Simulation summary

Task: estimate the HSE06 hybrid DFT result for a 2D slab of cadmium chloride CdCl₂.
Answer: calculated smallest direct gap 5.386 eV

Q: What does rev-vdW-DF2 give for a 2D slab of GeSb₂Se₄ (two layers, turned 180°, Se over a deeper Se) (remark: doubtful)?
A: The WF is 4.68 eV.

Q: What does DFT (PBEsol) give for trigonal scandium indium nitride ScInN₂ [#156] (4 + 4 superlattice) (remark: doubtful)?
A: The cell parameter along the c axis is 20.30 Å.

Task: estimate the PET-OMat-S (machine-learned potential) result for orthorhombic FeCoPtNi intermetallic [#47].
Answer: Voigt–Reuss–Hill shear modulus 96.31 GPa, Young's modulus E in the Hill approximation 244.9 GPa and Γ-point frequency of the computational cell's topmost phonon branch 239.4 cm^-1

Q: What does PET-OMat-S (machine-learned potential) give for tetragonal cobalt nickel silicide CoNiSi₄ [#123]?
A: The enthalpy of formation is -0.43 eV per atom.

Q: What does r2SCAN meta-GGA give for rhombohedral Nb₂CO [#166]?
A: The calculated bandgap is 0.00 eV.

Task: estimate the DFT (PBE) result for tetragonal zirconium niobium nitride ZrNbN₂ [#123].
Answer: lattice parameter a 3.187 Å, cell parameter along the c axis 4.509 Å, theoretical density 7.692 g/cm^3, mean nearest-neighbour distance 2.254 Å and mean N–neighbor distance (6 nearest neighbors) 2.254 Å

Task: estimate the DFT-LDA result for a 2D slab of tungsten sulfide WS₂ (two layers, turned 180°, S over W).
Answer: interlayer binding energy Eb of the two sheets 0.205 J/m^2

Q: What does DFT (PBEsol) give for orthorhombic Cs₂IBr [#47] (3 + 3 superlattice)?
A: The enthalpy of formation is -1.81 eV per atom.

Q: What does PET-OMat-S (machine-learned potential) give for orthorhombic MnFeCo₆ intermetallic [#25] (2 + 2 superlattice)?
A: The enthalpy of formation is 0.04 eV per atom.

Task: estimate the revPBE+D3(BJ) result for tetragonal La₂SbF₂Cl [#99] (remark: doubtful: it includes the strain energy of another functional's geometry).
Answer: enthalpy of formation -2.71 eV per atom

Q: What does PBE+D3(BJ) give for a 2D slab of WSSe (two layers, turned 180°, Se over a hollow) (remark: doubtful)?
A: The CBM depth below vacuum is 4.62 eV.

Q: What does PBE+D3(BJ) give for hexagonal WMoSe₂S₂ [#187] (2 + 2 superlattice)?
A: The single-crystal elastic constant C33 is 66.32 GPa, the single-crystal elastic constant C44 is 22.49 GPa, the Γ-point frequency of the computational cell's topmost phonon branch is 455.2 cm^-1 and the Poisson's ratio (Voigt–Reuss–Hill average) is 0.196.

Q: What does r2SCAN+D3(BJ) give for a 2D slab of GaCBr (two layers, parallel, Br over Br)?
A: The WF is 5.67 eV.

Q: What does DFT (PBE) give for orthorhombic SnSiGe [#51] (1 + 1 superlattice)?
A: The mean Ge–neighbor distance (4 nearest neighbors) is 2.531 Å.

Q: What does DFT (PBEsol) give for NbVO4 [Pmn21] (2 + 2 superlattice)?
A: The average DOS within approximately ±0.4 eV of the Fermi level is 0.459 states/eV per atom, the electron spin polarization in an energy window around EF is 62.02 % and the maximum local spin moment is 1.589 μ_B.

Q: What does r2SCAN meta-GGA give for WMoP2SbAs [Pm] (2 + 2 superlattice)?
A: The theoretical density is 8.723 g/cm^3, the mean nearest-neighbour distance is 2.422 Å, the lattice parameter a is 5.368 Å, the unit cell dimension b is 3.241 Å, the cell parameter along the c axis is 11.78 Å and the interaxial angle β in the conventional cell is 90.26 °.

Task: estimate the PET-OMAD-S (machine-learned potential) result for Mg2Pt2TlHgSi2 [P3m1] (3 + 3 superlattice).
Answer: enthalpy of formation -0.37 eV per atom

Q: What does DFT (PBE) give for hexagonal V₄Ga₂PN [#187] (2 + 2 superlattice)?
A: The enthalpy of formation is -0.53 eV per atom.

Task: estimate the optB88-vdW result for tetragonal In₂NSb [#115].
Answer: enthalpy of formation 0.22 eV per atom

Task: estimate the DFT-LDA result for a 2D slab of indium sulfide InS (two layers, turned 180°, S over a hollow).
Answer: VBM depth below vacuum 6.25 eV

Task: estimate the DFT (PBEsol) result for monoclinic TaWMo₂As₂P₂ [#6] (1 + 1 superlattice) (remark: doubtful: it includes the strain energy of another functional's geometry).
Answer: enthalpy of formation -0.51 eV per atom

Q: What does MACE-MPA-0+D3(BJ) (machine-learned potential) give for NaAgO [Pmmm] (1 + 1 superlattice)?
A: The θD from the mean sound velocity is 332.3 K.

Task: estimate the DFT (PBE) result for orthorhombic InGaAsP [#25].
Answer: calculated bandgap 0.33 eV

Q: What does MACE-MPA-0 (machine-learned potential) give for tetragonal ZrHfCN [#123]?
A: The K0 is 281 GPa.

Q: What does DFT (PBE) give for trigonal silver gallium oxide AgGaO₂ [#156]?
A: The average DOS within approximately ±0.4 eV of the Fermi level is 0.162 states/eV per atom.

Q: What does MACE-MPA-0 (machine-learned potential) give for CsCaYTe3 [Cmcm]?
A: The enthalpy of formation is -1.37 eV per atom.

Task: estimate the HSE06 hybrid DFT result for orthorhombic gallium aluminum nitride GaAlN₂ [#26].
Answer: calculated bandgap 4.33 eV

Task: estimate the revPBE result for tetragonal gallium aluminum indium phosphide Ga₂AlInP₄ [#111] (1 + 1 superlattice).
Answer: average volume per atom 22.5 A^3/atom

Task: estimate the DFT-LDA result for CuPt-ordered Ga₂SbAs [#160].
Answer: calculated bandgap 0.00 eV
As measured, GaAs0.5Sb0.5 (alloy, F-43m) has a band gap of 0.81 eV.

Task: estimate the DFT-LDA result for a 2D slab of NbNI.
Answer: WF 3.95 eV

Task: estimate the revPBE result for TaNb3C2N2 [Pmm2] (1 + 1 superlattice).
Answer: calculated bandgap 0.00 eV